First-principles data

[HISS] interstitial hydrogen near the interface between nitrided SiO2 and 4H-SiC(11-20), distance to interface 1 = 2.1 Å, in a-SiO2, CN(N) = 1 at q = +1, CN(Si) = 1 at q = -1 (remark: one site in one model; shallow levels aren't counted; its depth differs with its charge): q(E_F = E_VBM), 4H-SiC = 1 e, stable charge state at the CBM of 4H-SiC = -1 e